First-principles data

Sm2Ni3Si5 in Ibam was studied in DFT-r2SCAN, where its states at the Fermi level equals 0.24 per eV per atom.
Within r²SCAN+rVV10, orthorhombic Br5 Cs2 Li1 Tl1 in Cmc2₁ is found to have a states at the Fermi level of 0.090 per eV per atom.
Within DFT-r2SCAN, monoclinic Cr2 Sc1 Se6 Tl3 in C2/m is found to have a states at the Fermi level of 0.039 per eV per atom.
Within DFT-r2SCAN, Hf3Fe8Al in R3m is found to have a states at the Fermi level of 0.41 per eV per atom.
Within DFT-r2SCAN, rhombohedral Ce1 N2 Pr1 in R3̄m is found to have a states at the Fermi level of 0.52 per eV per atom.
Within DFT-r2SCAN, Li2SrZn2Ge2 in R-3m is found to have a states at the Fermi level of 0.20 per eV per atom.
Mg3TiTa3N8 in R-3m was studied in DFT-r2SCAN, where its states at the Fermi level equals 0.17 per eV per atom.
Within DFT-r2SCAN, cubic Cu1 Fe1 Sn1 Ti1 in F4̄3m is found to have a states at the Fermi level of 0.39 per eV per atom.
Within DFT-r2SCAN, ScHf2N2 in Immm is found to have a states at the Fermi level of 0.46 per eV per atom.
Within DFT-r2SCAN, orthorhombic Ag1 La1 Zn3 in Cmcm is found to have a states at the Fermi level of 0.76 per eV per atom.
1T-rhodium ditelluride in P3̄m1 was studied in r²SCAN+rVV10, where its states at the Fermi level equals 0.53 per eV per atom.
Within r²SCAN+rVV10, tetragonal Bi5 Sn1 Sr8 in I4̄ is found to have a states at the Fermi level of 0.12 per eV per atom.
Within DFT-r2SCAN, orthorhombic Bi1 Pd1 Pt2 in Imma is found to have a states at the Fermi level of 0.61 per eV per atom.
Within DFT-r2SCAN, monoclinic Pt5 Rh5 V2 in C2/m is found to have a states at the Fermi level of 0.88 per eV per atom.
orthorhombic Al1 Nb5 Ru6 in Immm was studied in DFT-r2SCAN, where its states at the Fermi level equals 0.76 per eV per atom.
Within DFT-r2SCAN, tetragonal Au1 Pt2 V1 in P4/mmm is found to have a states at the Fermi level of 0.72 per eV per atom.
tetragonal Mg5 Sn1 Zn4 in P4/mmm was studied in DFT-r2SCAN, where its states at the Fermi level equals 0.38 per eV per atom.
Within DFT-r2SCAN, rhombohedral Ni3 Rh1 Se6 in R3 is found to have a states at the Fermi level of 0.33 per eV per atom.
tetragonal Fe2 Mo1 Ni1 in P4/mmm was studied in DFT-r2SCAN, where its states at the Fermi level equals 0.62 per eV per atom.
Within DFT-r2SCAN, orthorhombic Cr1 Ti1 V1 in Imma is found to have a states at the Fermi level of 1.34 per eV per atom.
Within DFT-r2SCAN, monoclinic Cs2 O6 Os1 Tl3 in C2/m is found to have a states at the Fermi level of 0.24 per eV per atom.
tetragonal Ge3 La1 Ru1 in I4mm was studied in DFT-r2SCAN, where its states at the Fermi level equals 0.39 per eV per atom.
Within DFT-r2SCAN, tetragonal B4 Ca1 Co4 La1 in P4/mmm is found to have a states at the Fermi level of 0.35 per eV per atom.
Within DFT-r2SCAN, tetragonal Mg1 Nb2 Pd9 in P4/mmm is found to have a states at the Fermi level of 0.23 per eV per atom.